DFT results

Q: What does r²SCAN+SOC give for Ca4SiBr4 in C2/m?
A: The valence-band spin splitting Δv is 0.00 meV, the coefficient α of the SOC-induced valence-band spin splitting is 0.00 eV Å, the spin splitting ΔCB is 0.00 meV and the spin-splitting strength α in the conduction band is 0.00 eV Å.

Task: estimate the r²SCAN+SOC result for CsCdInF6 in Imma.
Answer: valence-band spin splitting Δv 0.00 meV, coefficient α of the SOC-induced valence-band spin splitting 0.00 eV Å, spin splitting ΔCB 0.00 meV and spin-splitting strength α in the conduction band 0.00 eV Å

Q: What does r²SCAN+SOC give for Co3IrSb12 in R-3?
A: The valence-band spin splitting Δv is 0.00 meV, the coefficient α of the SOC-induced valence-band spin splitting is 0.00 eV Å, the spin splitting ΔCB is 0.00 meV and the spin-splitting strength α in the conduction band is 0.00 eV Å.

Q: What does r²SCAN+SOC give for Li2ScAlS4 in Imma?
A: The valence-band spin splitting Δv is 0.00 meV, the coefficient α of the SOC-induced valence-band spin splitting is 0.00 eV Å, the spin splitting ΔCB is 0.00 meV and the spin-splitting strength α in the conduction band is 0.00 eV Å.